First-principles data

EAM (force field) gives Pd2Au2Ag3 (#12) (remark: without LO-TO splitting) a highest optical phonon frequency at Γ of 172 cm^-1.
SevenNet-l3i5 (machine-learned potential) predicts that HfZr2Ga2 (#127) (remark: without LO-TO splitting) has a highest optical phonon frequency at Γ of 257 cm^-1.
GGA-PBEsol predicts that ScPd3Au3 (#148) (remark: without LO-TO splitting) has a highest optical phonon frequency at Γ of 214 cm^-1.
GGA-PBEsol predicts that B4NP2As (Cm) (remark: without LO-TO splitting) has a highest optical phonon frequency at Γ of 997 cm^-1.
GGA-PBEsol gives ZrTa5Ru6 (#10) (remark: without LO-TO splitting) a highest optical phonon frequency at Γ of 263 cm^-1.
SevenNet-0 (machine-learned potential) predicts that ZrNb3N4 (#187) (remark: without LO-TO splitting) has a highest optical phonon frequency at Γ of 594 cm^-1.
GGA-PBEsol predicts that HfNi2B2 (#139) (remark: without LO-TO splitting) has a highest optical phonon frequency at Γ of 718 cm^-1.
SevenNet-l3i5 (machine-learned potential) predicts that Sc3PdO (Cmcm) (remark: without LO-TO splitting) has a highest optical phonon frequency at Γ of 332 cm^-1.
PET-OMat-S (machine-learned potential) gives IrNiSi (#129) (remark: without LO-TO splitting) a highest optical phonon frequency at Γ of 455 cm^-1.
Stillinger-Weber (force field) gives HgZn4S2Te3 (Cm) (remark: without LO-TO splitting) a highest optical phonon frequency at Γ of 425 cm^-1.
SevenNet-0 (machine-learned potential) gives SnSi2Ge3 (#36) (remark: without LO-TO splitting) a highest optical phonon frequency at Γ of 335 cm^-1.
PET-OMAD-S (machine-learned potential) gives YScTe3 (P21/m) (remark: without LO-TO splitting) a highest optical phonon frequency at Γ of 256 cm^-1.